Crystal	Case	Functional	Remark	Stable charge state at the a-InGaZnO4 VBM [e]	Thermodynamically stable charge state for EF at the a-InGaZnO4 CBM [e]
N replacing O, plus added H, near the interface of an amorphous Al2O3 layer on amorphous InGaZnO4	a-InGaZnO4 side of interface 2, d = 6.6 Å	DFT-HSE06	one site in one model; shallow levels aren't counted; the passivant doesn't stay bonded at the defect; includes a wider rearrangement of the stack; a more oxidized form may be more stable; its depth differs with its charge	6	0.00
C interstitial near the amorphous SiO2/amorphous InGaZnO4 interface	1.4 Å into amorphous InGaZnO4 from interface 2, bonded to 1 Ga + 2 O at charge +2 and to 2 O + 1 Zn at charge 0	TASK	one site in one model; shallow levels aren't counted; includes a wider rearrangement of the stack; the defect moves or rebonds away from this site	2	0.00
substitutional C on an O site near the amorphous HfO2/amorphous InGaZnO4 interface	a-InGaZnO4 side of interface 2, d = 1.0 Å	HISS	one site in one model; shallow levels aren't counted; includes a wider rearrangement of the stack	6	4